First-principles data

gaseous GeH(OMe)2 (name: hydridodimethoxogermanium) was studied in G0W0@ωB97X-D3(BJ)//ωB97X-D3(BJ) (remark: not checked against measurements), where its binding energy of occupied level 7 (counted from the highest, with levels of like energy grouped) equals 12.2 eV, its binding energy of occupied level 8 (counted from the highest, with levels of like energy grouped) equals 13.6 eV, its binding energy of occupied level 9 (counted from the highest, with levels of like energy grouped) equals 14.1 eV, its binding energy of occupied level 10 (counted from the highest, with levels of like energy grouped) equals 14.9 eV, its binding energy of occupied level 11 (counted from the highest, with levels of like energy grouped) equals 15.4 eV and its binding energy of occupied level 12 (counted from the highest, with levels of like energy grouped) equals 15.7 eV.